[vdW-DF] MnSrBa2S4O2 in #139: magnetization M = 0.12 Bohr magnetons per atom
[PET-OMat-S (machine-learned potential)] Rb4SbAsSn2H2 in #6: bulk modulus K = 15 GPa
[r2SCAN+SOC] BaAgSn in P4/nmm, (100) surface, 9.7 Å film: computed band gap = 0.00 eV
[rev-vdW-DF2] Mo2WTaSe8 in #44, point defect Sc_Mo, 1 out of 4 (remark: doubtful: it includes the strain energy of another functional's geometry): energy of substitution = -0.42 eV
[hybrid DFT (HSE06)] Ag5Au5Ba2 in #47, neutral point defect Vac_Ba (next to 12 Ag and 6 Au), cell size N_atoms = 24: DOS near EF (about ±0.4 eV) = 0.275 states/eV per atom
[r2SCAN+rVV10] stannite CoCu2GeS4, point defect Al_Ge, 1 out of 4 (remark: not the ground state; doubtful: it includes the strain energy of another functional's geometry): energy of substitution = -1.93 eV
[DFT-PBEsol] beta-MoB2, point defect S_B (site 2 of 2), 1 out of 16: DOS near EF (about ±0.4 eV) = 0.283 states/eV per atom
[DFT-PBEsol] La12InSn3 in P4/mmm, Al substituting for Sn (site 1 of 2), 1 in 6: energy of substitution = 1.30 eV